Calculated properties

Ge₂SbAsTe₅ (#156) was studied in rVV10 (remark: doubtful: it includes the strain energy of another functional's geometry), where its ΔHf equals -0.06 eV per atom.
Within DFT-PBE, Ge₃SSeTe (#8) is found to have a ΔHf of -0.15 eV per atom.
Within WC, CoCu (Cmmm) (remark: doubtful: it includes the strain energy of another functional's geometry) is found to have a ΔHf of 0.20 eV per atom.
Within MACE-MPA-0 (machine-learned potential), GeTa₄C₄Sn (#156) is found to have a ΔHf of 0.10 eV per atom.
Within SCAN, CsKCl₂ (#63) (remark: doubtful: it includes the strain energy of another functional's geometry) is found to have a ΔHf of -2.20 eV per atom.
RuSbBr6 (P-31m) was studied in PBE+D3(BJ), where its ΔHf equals -0.61 eV per atom.
PdPt3GeSi (Pmma) was studied in DFT-PBEsol (remark: doubtful: it includes the strain energy of another functional's geometry), where its ΔHf equals -0.40 eV per atom.
Within DFT-r2SCAN, NbRe₃S₄Se₄ (#156) (remark: doubtful: it includes the strain energy of another functional's geometry) is found to have a ΔHf of -0.46 eV per atom.